Simulation summary

amorphous As$_{17}$Ge$_{37}$Se$_{46}$ | r2SCAN with HSE06's shift (remark: a learned potential made the glass; this method failed a lab check: Tauc gap, between like materials) | calculated Tauc gap: 1.09 eV
amorphous Fe65B26Cr9 | r2SCAN meta-GGA (remark: a learned potential made the glass) | density: 7.123 g/cm³ | mean coordination: 12.1 | mean bond length: 2.445 Å | formation energy: 0.0383 eV/atom
amorphous Ge36Ga22Te42 | r2SCAN+rVV10 (remark: a learned potential made the glass) | density: 5.408 g/cm³ | Young's modulus: 41.1 GPa | mean coordination: 3.37 | mean bond length: 2.618 Å | formation energy: -0.0667 eV/atom
amorphous Co74Y18B8 | r2SCAN meta-GGA (remark: a learned potential made the glass) | density: 7.270 g/cm³ | mean coordination: 11.7 | mean bond length: 2.653 Å | formation energy: 0.0155 eV/atom
amorphous Hf$_{0.52}$Si$_{0.27}$Al$_{0.11}$Zr$_{0.1}$O$_{1.945}$ | r2SCAN with HSE06's shift (remark: a learned potential made the glass) | calculated Tauc gap: 5.74 eV | refractive index at 633 nm: 1.894
a-Al₂O₃-Ga₂O₃-WO₃ (29.5 mol% Ga₂O₃ and 21.4 mol% WO₃, balance Al₂O₃) | r2SCAN with HSE06's shift (remark: a learned potential made the glass) | calculated Tauc gap: 4.32 eV | refractive index at 633 nm: 1.796
amorphous Mg$_{0.52}$Si$_{0.48}$O$_{1.48}$ | HSE06 hybrid DFT (remark: a learned potential made the glass) | calculated gap with tail states: 5.14 eV
amorphous Sn$_{0.58}$In$_{0.36}$Al$_{0.06}$O$_{1.79}$ | r2SCAN meta-GGA (remark: a learned potential made the glass) | static dielectric constant: 15.5
amorphous Ta$_{0.53}$Si$_{0.47}$O$_{2.265}$ | r2SCAN with HSE06's shift (remark: a learned potential made the glass) | calculated Tauc gap: 5.07 eV | refractive index at 633 nm: 1.779
amorphous Ti$_{0.65}$Hf$_{0.35}$O$_{2}$ | r2SCAN meta-GGA (remark: a learned potential made the glass) | static dielectric constant: 24.9
amorphous As$_{23}$In$_{7}$S$_{70}$ | r2SCAN with HSE06's shift (remark: a learned potential made the glass) | refractive index at 1550 nm: 2.331
amorphous Ge$_{33}$Se$_{32}$Te$_{35}$ | r2SCAN with HSE06's shift (remark: a learned potential made the glass) | refractive index at 1550 nm: 3.550